[r2SCAN+rVV10] non-crystalline SiO2 with 4.1 surface OH groups per square nanometer, hexamethyldisilazane adsorbed, surface cell area 1.45 nm² (remark: not checked against measurements; one patch of a glass that a learned potential made; the reference surface relaxed to a lower form; the slab has a lower form): molecular adsorption energy (negative if bound) = -1.11 eV
[optB88-vdW//r2SCAN+rVV10] amorphous MoO3 slab with a surface OH density of 4.1 per nm², modeling the native oxide on molybdenum, aniline adsorbed, surface cell area 1.46 nm² (remark: not checked against measurements; an electron probably moves on adsorption; one patch of a glass that a learned potential made; the adsorbed molecule is an ion): molecular adsorption energy (negative if bound) = -1.13 eV